{"compound": "(101) surface of α-cristobalite SiO2 with 4.9 Q³ silanols/nm²", "system": "band of the bend of CH bonded to two C and Ru (mixed with the C-C stretch of CH bonded to two C and Ru; the highest in wavenumber of 5 such; 2 modes per cell) at the reacting site after the step O-H* + RuCp2 → O-Ru(C5H5)* + CpH, in-plane cell area of 1.6 nm²", "method": "r²SCAN+rVV10", "remark": "such values missed their lab check in r2SCAN+rVV10; the product may have lower forms", "intensity-weighted band centre (harmonic) [1/cm]": 1413, "ω_harm (D in place of H) [1/cm]": 1293}
{"compound": "hydroxylated m-HfO2(-111) with 2.3 terminal and 2.3 bridging OH groups per nm²", "system": "band of the antisymmetric Hf-O stretch of O bonded to three Hf (mixed with the skeletal bend at Hf bonded to Cl and six O; one mode per cell) at the reacting site after the step O-H* + HfCl4 → O-HfCl3* + HCl, in-plane cell area of 1.3 nm²", "method": "rev-vdW-DF2", "remark": "such values missed their lab check in r2SCAN+rVV10; the product may have lower forms", "harmonic normal-mode frequency [1/cm]": 647}
{"compound": "sinoite (Si2N2O)", "system": "(H_i + V_O) complex, charge +1, Cs symmetry, local vibrational mode: the highest of 2", "method": "HSE06 at r²SCAN's lattice", "remark": "the H fills the vacancy; rough, as the stretch pulls hard on its neighbours", "mode frequency (harmonic) [1/cm]": 1537}
{"compound": "Ru(0001) with no preadsorbed species", "system": "band of the bend of CH bonded to two C and Ru (mixed with the bend of NH bonded to C and Ru; C-C stretch of CH bonded to two C and Ru; the 7th highest in wavenumber of 7 such; 5 modes per cell) at the reacting site after the step aniline → NHPh* + H* (aniline dissociates at a bond to H), in-plane cell area of 1.0 nm²", "method": "GGA-PBEsol", "remark": "such values missed their lab check in r2SCAN+rVV10; the product may have lower forms", "intensity-weighted band centre (harmonic) [1/cm]": 757}
{"compound": "β-Si3N4(0001) with 6.0 Cl and 6.0 NH per nm²", "system": "band of the bend of NH bonded to two Si (mixed with the antisymmetric Si-N stretch of NH bonded to two Si; 9 modes per cell), in-plane cell area of 1.5 nm²", "method": "r²SCAN+rVV10", "remark": "such values missed their lab check in r2SCAN+rVV10", "intensity-weighted band centre (harmonic) [1/cm]": 1187, "ω_harm (D in place of H) [1/cm]": 1061}
{"compound": "hydroxylated bixbyite In2O3(111), with 3.4 bridging OH per nm²", "system": "band of the Hf-O stretch of O bonded to Hf and three In (mixed with the skeletal bend at In bonded to six O; one mode per cell) at the reacting site after the step O-H* + HfCl4 → O-HfCl3* + HCl, 1.8 nm² cell", "method": "GGA-PBEsol", "remark": "such values missed their lab check in r2SCAN+rVV10; the product may have lower forms", "harmonic normal-mode frequency [1/cm]": 673}
{"compound": "p(2×2) buckled-dimer reconstruction of clean Si(100)", "system": "band of the rock of CH2 bonded to C and N (mixed with the rock of CH3 bonded to C; 4 modes per cell) at the reacting site after the step Hf(NEtMe)4 → Hf(NEtMe)3* + NEtMe*, in-plane cell area of 1.2 nm²", "method": "r²SCAN+rVV10", "remark": "the product may have lower forms", "intensity-weighted band centre (harmonic) [1/cm]": 795, "ω_harm (D in place of H) [1/cm]": 590}
{"compound": "rhombohedral LaAlO3", "space_group": "R-3c, rhombohedral", "system": "(H_i + V_O) complex, charge +1, C2 symmetry, local vibrational mode: the 3rd highest of 3", "method": "r²SCAN", "remark": "the H fills the vacancy", "mode frequency (harmonic) [1/cm]": 961, "harmonic frequency calculated in the 80-atom host supercell with one k-point [1/cm]": 963}
{"compound": "Ge(100)-(2×1) with 0.5 ML OH and 0.5 ML H (one of each on every dimer, OH all on one side of the row)", "system": "band of the torsion of OH bonded to Ge (the higher in wavenumber of 2 such; one mode per cell) at the reacting site after the step O-H* + Hf(NEtMe)4 → O-Hf(NEtMe)3* + HNEtMe, in-plane cell area of 1.3 nm²", "method": "r²SCAN+rVV10", "remark": "the product may have lower forms", "harmonic normal-mode frequency [1/cm]": 763, "ω_harm (D in place of H) [1/cm]": 549}
{"compound": "hydroxylated MgO(111), with 13.1 bridging OH per nm²", "system": "band of the rock of CH3 bonded to Si (the highest in wavenumber of 3 such; 3 modes per cell) at the reacting site after the step O-H* + SiMe3(NMe2) → O-SiMe3* + HNMe2, 0.9 nm² cell", "method": "rev-vdW-DF2", "remark": "such values missed their lab check in r2SCAN+rVV10; the product may have lower forms", "intensity-weighted band centre (harmonic) [1/cm]": 817}
{"compound": "gaseous SnH2I⁻", "system": "singlet, anion of: dihydridoiodotin", "method": "ωB97X-D3(BJ)", "harmonic wave number ν̃ of vibration 1 of 6 in order of increasing energy [1/cm]": 158, "harmonic wave number ν̃ of vibration 2 of 6 in order of increasing energy [1/cm]": 497, "harmonic wave number ν̃ of vibration 3 of 6 in order of increasing energy [1/cm]": 530, "harmonic wave number ν̃ of vibration 4 of 6 in order of increasing energy [1/cm]": 784, "harmonic wave number ν̃ of vibration 5 of 6 in order of increasing energy [1/cm]": 1646, "harmonic wave number ν̃ of vibration 6 of 6 in order of increasing energy [1/cm]": 1649}
{"compound": "zinc-blende ZnS", "space_group": "F-43m", "system": "Na on Zn's site next to interstitial H, charge 0, C3v symmetry, local vibrational mode: the 3rd highest of 8, 2-fold degenerate", "method": "RPBE at r²SCAN's lattice", "harmonic frequency calculated in the 64-atom host supercell with one k-point [1/cm]": 383}
{"compound": "alpha-Al2O3", "space_group": "R-3c", "system": "C on Al's site, charge +3, C1 but nearly C3 symmetry, local vibrational mode: the 3rd highest of 3, mostly of atoms other than the defect's C", "method": "HSE06 at r²SCAN's lattice", "remark": "its lab check passed, but had no case like this", "mode frequency (harmonic) [1/cm]": 1076}
{"compound": "gaseous PbOCl⁻", "system": "singlet, anion of: chlorooxolead", "method": "ωB97X-D3(BJ)", "harmonic wave number ν̃ of vibration 1 of 3 in order of increasing energy [1/cm]": 137, "harmonic wave number ν̃ of vibration 2 of 3 in order of increasing energy [1/cm]": 217, "harmonic wave number ν̃ of vibration 3 of 3 in order of increasing energy [1/cm]": 733}
{"compound": "InGaZnO4", "space_group": "P2/m, monoclinic", "system": "(O_i + Al_Zn) complex, Ga and Zn ordered in rows, charge -1, C1 symmetry, local vibrational mode: the highest of 5 found about its light atoms", "method": "PBEsol at r²SCAN's lattice", "remark": "its lab check passed, but had no case like this; further local modes may be missing", "harmonic frequency calculated in the 84-atom host supercell with one k-point [1/cm]": 916}
{"compound": "4H-SiC", "system": "(Mg_Si + As_Si) complex, 4H polytype, charge +1, Cs symmetry, local vibrational mode: the 2nd highest of 4, mostly of atoms other than the defect's Mg, in a phonon gap", "method": "r²SCAN", "remark": "its lab check passed, but had no case like this", "mode frequency (harmonic) [1/cm]": 679, "harmonic vibrational wavenumber after ²⁴Mg → ²⁶Mg substitution of the defect Mg atom [1/cm]": 678, "ω_harm (one ¹²C → ¹³C, 2.09 Å from defect Mg) [1/cm]": 665}
{"compound": "AlN", "system": "(H_i + Ti_Al) complex, charge 0, Cs symmetry, local vibrational mode: the 3rd highest of 3", "method": "r²SCAN", "mode frequency (harmonic) [1/cm]": 1260, "wavenumber ν̃ in the harmonic approximation for ²H on the defect's H site [1/cm]": 928}
{"compound": "C", "space_group": "Fd-3m, cubic", "system": "(H_i + Si_C) complex, charge +1, C1 symmetry, local vibrational mode: the 2nd highest of 2", "method": "HSE06 at r²SCAN's lattice", "harmonic frequency calculated in the 96-atom host supercell with one k-point [1/cm]": 1902}
{"compound": "anatase TiO2", "space_group": "I41/amd", "system": "N on O's site, charge -1, C2v symmetry, local vibrational mode: the only one", "method": "PBEsol at r²SCAN's lattice", "remark": "its lab check passed, but had no case like this; may lie within the host's longitudinal optical band", "mode frequency (harmonic) [1/cm]": 885}